According to PBE0-D4//rev-vdW-DF2, solid C24H43O5Sb (SMILES CC[O][Sb]12([O]C(C(C)(C)C)=CC(C(C)(C)C)=[O+]1)[O]C(C(C)(C)C)=C[C-](C(C)(C)C)[O]2) (molecular crystal, space group C2/c, 4 formula units per primitive cell, an ordered model of a disordered crystal) (remark: the same calculation in rev-vdW-DF2 missed its lab check on differences between like compounds) has a static energy of sublimation ΔE_sub, phonons and molecular vibrations excluded of 124.0 kJ mol⁻¹, an approximate solid-to-gas enthalpy change at 298 K (static energy change − 2RT) of 119.0 kJ mol⁻¹ and a D4 term of the sublimation energy excluding zero-point and thermal effects of 152.4 kJ mol⁻¹.

According to rev-vdW-DF2, solid Fe(C10H16N)2 (C10H16N has SMILES CC(C)(C)NCc1ccc[cH-]1) (molecular crystal, space group P21, 2 formula units per primitive cell) (remark: this method missed its lab check on differences between like compounds; this functional's sublimation energies depend on the pseudopotentials) has a static energy of sublimation ΔE_sub, phonons and molecular vibrations excluded of 135.6 kJ mol⁻¹, an approximate solid-to-gas enthalpy change at 298 K (static energy change − 2RT) of 130.7 kJ mol⁻¹, a cohesive energy of the crystal relative to unrelaxed molecules of 142.2 kJ mol⁻¹ and a molecular relaxation energy (gas-phase minimum minus isolated molecule at its crystal geometry) of -6.6 kJ mol⁻¹.

At the r2SCAN-D4//rev-vdW-DF2 level, the sublimation In2(CH2SiMe3)4(dmae)2(s) → In2(CH2SiMe3)4(dmae)2(g) (CH2SiMe3 has SMILES C[Si](C)(C)[CH2-]) (molecular crystal, space group C2/c, 2 formula units per primitive cell) (remark: the same calculation in rev-vdW-DF2 missed its lab check on differences between like compounds) shows a static energy of sublimation ΔE_sub, phonons and molecular vibrations excluded of 146.7 kJ mol⁻¹, an approximate solid-to-gas enthalpy change at 298 K (static energy change − 2RT) of 141.8 kJ mol⁻¹ and a D4 term of the sublimation energy excluding zero-point and thermal effects of 108.6 kJ mol⁻¹.

According to rev-vdW-DF2, the sublimation Al2(C17H32N3)2(OMe)2(Me)2(s) → Al2(C17H32N3)2(OMe)2(Me)2(g) (C17H32N3 has SMILES CCN(CC)C(=NC1CCCCC1)[N-]C1CCCCC1) (molecular crystal, space group C2/c, 2 formula units per primitive cell) (remark: this method missed its lab check on differences between like compounds; this functional's sublimation energies depend on the pseudopotentials) has a static energy of sublimation ΔE_sub, phonons and molecular vibrations excluded of 215.6 kJ mol⁻¹, a subl. enthalpy (298 K) of 215.5 kJ mol⁻¹, a cohesive energy of the crystal relative to unrelaxed molecules of 225.5 kJ mol⁻¹ and a molecular relaxation energy (gas-phase minimum minus isolated molecule at its crystal geometry) of -9.9 kJ mol⁻¹.

According to PBE0-D4//rev-vdW-DF2, solid Al(C14H23N2O2)(Me)2 (C14H23N2O2 has SMILES CC(C1=NC(C(C)C)CO1)=C1[N-]C(C(C)C)CO1) (molecular crystal, space group P212121, 8 formula units per primitive cell) (remark: the same calculation in rev-vdW-DF2 missed its lab check on differences between like compounds) has a static energy of sublimation ΔE_sub, phonons and molecular vibrations excluded of 103.3 kJ mol⁻¹, an approximate solid-to-gas enthalpy change at 298 K (static energy change − 2RT) of 98.4 kJ mol⁻¹ and a D4 term of the sublimation energy excluding zero-point and thermal effects of 111.0 kJ mol⁻¹.

At the r2SCAN+rVV10//rev-vdW-DF2 level, solid Pd(C11H5F6N2)(acac) (C11H5F6N2 has SMILES FC(F)(F)c1cc(C(F)(F)F)c(-c2ccccn2)[n-]1) (molecular crystal, space group P-1, 2 formula units per primitive cell) (remark: the same calculation in rev-vdW-DF2 missed its lab check on differences between like compounds) shows a static energy of sublimation ΔE_sub, phonons and molecular vibrations excluded of 166.8 kJ mol⁻¹ and a subl. enthalpy (298 K) of 161.8 kJ mol⁻¹.

At the PBE0-D4//rev-vdW-DF2 level, solid W(C5H8N2)(CO)5 (C5H8N2 has SMILES Cn1[c-][n+](C)cc1) (molecular crystal, space group Cc, 4 formula units per primitive cell, hypothetical packing copied from the Cr analogue) (remark: the same calculation in rev-vdW-DF2 missed its lab check on differences between like compounds) shows a static energy of sublimation ΔE_sub, phonons and molecular vibrations excluded of 110.5 kJ mol⁻¹, a subl. enthalpy (298 K) of 105.2 kJ mol⁻¹ and a D4 term of the sublimation energy excluding zero-point and thermal effects of 108.1 kJ mol⁻¹.

According to PBE0-D4//rev-vdW-DF2, solid Pr(C13H23)3 (C13H23 has SMILES C=C(C=C([CH2-])C(C)(C)C)C(C)(C)C) (molecular crystal, space group P-1, 2 formula units per primitive cell) (remark: the same calculation in rev-vdW-DF2 missed its lab check on differences between like compounds) has a static energy of sublimation ΔE_sub, phonons and molecular vibrations excluded of 135.5 kJ mol⁻¹, an approximate solid-to-gas enthalpy change at 298 K (static energy change − 2RT) of 130.6 kJ mol⁻¹ and a D4 term of the sublimation energy excluding zero-point and thermal effects of 167.3 kJ mol⁻¹.

At the r2SCAN-D4//rev-vdW-DF2 level, the sublimation 1/4 Li4(C4F9O)4(s) → LiC4F9O(g) (C4F9O has SMILES [O-]C(C(F)(F)F)(C(F)(F)F)C(F)(F)F) (molecular crystal, space group P21/c, 4 formula units per primitive cell) (remark: the same calculation in rev-vdW-DF2 missed its lab check on differences between like compounds; the molecule's bonding changes as it leaves the crystal) shows a static energy of sublimation ΔE_sub, phonons and molecular vibrations excluded of 194.4 kJ mol⁻¹ and an approximate solid-to-gas enthalpy change at 298 K (static energy change − 2RT) of 189.5 kJ mol⁻¹.

According to PBE0-D4//rev-vdW-DF2, the sublimation 1/2 Mg2(C9H20NSi)4(s) → MgC18H40N2Si2(g) (C9H20NSi has SMILES C[Si](C)(C)[N-]C1CCCCC1) (molecular crystal, space group P-1, 1 formula unit per primitive cell) (remark: the same calculation in rev-vdW-DF2 missed its lab check on differences between like compounds) has a static energy of sublimation ΔE_sub, phonons and molecular vibrations excluded of 193.2 kJ mol⁻¹ and a subl. enthalpy (298 K) of 187.0 kJ mol⁻¹.

At the PBE0-D4//rev-vdW-DF2 level, solid C12H28GeN2O2Se (SMILES CC1(C)C[N+](C)(C)[Ge-]2([Se-])([O]1)[O]C(C)(C)C[N+]2(C)C) (molecular crystal, space group P21/c, 4 formula units per primitive cell) (remark: the same calculation in rev-vdW-DF2 missed its lab check on differences between like compounds) shows a static energy of sublimation ΔE_sub, phonons and molecular vibrations excluded of 106.5 kJ mol⁻¹, an approximate solid-to-gas enthalpy change at 298 K (static energy change − 2RT) of 101.5 kJ mol⁻¹ and a D4 term of the sublimation energy excluding zero-point and thermal effects of 102.7 kJ mol⁻¹.